Compound  Symmetry  Method  Remark  Excess of the least direct gap over the band gap by DD-r2SCANH [eV]
ScSbS3  #148  DD-r2SCANH with spin-orbit coupling  -  0.35
GaAl5Sb2As4  #115  DD-r2SCANH with spin-orbit coupling  -  0.03
LiSr2TcO6  #87  DD-r2SCANH with spin-orbit coupling  -  0.02
Mg2ZnO3  #123  DD-r2SCANH with spin-orbit coupling  -  1.11
B2ONF  #63  DD-r2SCANH  -  0.10
Ca6SnO8  Fm-3m  DD-r2SCANH with spin-orbit coupling  -  0.04
PbGaF7  #14  DD-r2SCANH with spin-orbit coupling  -  0.10
CuAu-ordered InAlAs2  P-4m2  DD-r2SCANH with spin-orbit coupling  -  0.00
ZnBePN3  #9  DD-r2SCANH with spin-orbit coupling  -  0.69
CuGaSi2P4  I-42m  DD-r2SCANH with spin-orbit coupling  -  0.11
YGaS3  #40  DD-r2SCANH with spin-orbit coupling  -  0.00
Zr3Ti6SbO20  P1  DD-r2SCANH with spin-orbit coupling  -  0.30
PbUO4  Pbcm  DD-r2SCANH with spin-orbit coupling  -  0.05
NaLiTe  #62  DD-r2SCANH with spin-orbit coupling  -  0.00
rhombohedral tricalcium silicate  #160  DD-r2SCANH  -  0.00
MgZnSeS  #156  DD-r2SCANH with spin-orbit coupling  -  0.00
Si5C5H2  #164  DD-r2SCANH  -  1.31
rhombohedral neodymium aluminate  -  DD-r2SCANH  4f levels left out  0.05
Ba4SiTe2  I-42d  DD-r2SCANH with spin-orbit coupling  -  0.00
Ca2SF2  #164  DD-r2SCANH  -  0.01
MgHgZn2Se4  #121  DD-r2SCANH with spin-orbit coupling  -  0.00
WMoO6  #14  DD-r2SCANH with spin-orbit coupling  -  0.00
Ca3CdO4  #139  DD-r2SCANH with spin-orbit coupling  -  0.85
K2ZnSe2  Ibam  DD-r2SCANH with spin-orbit coupling  -  0.00
Al6AsP5  #8  DD-r2SCANH with spin-orbit coupling  -  0.25
LiSr2SiB3O9  #176  DD-r2SCANH with spin-orbit coupling  -  0.33
BaAg2SiS4  #23  DD-r2SCANH with spin-orbit coupling  -  0.29
Sb2Si2O7  P-1  DD-r2SCANH with spin-orbit coupling  -  0.11
Nb2Mo3O14  #44  DD-r2SCANH with spin-orbit coupling  -  0.55
delafossite CuRhO2  R-3m  DD-r2SCANH with spin-orbit coupling  -  0.64
TaIrSn  F-43m  DD-r2SCANH with spin-orbit coupling  -  0.81
SrCu2O4  #88  DD-r2SCANH with spin-orbit coupling  -  0.00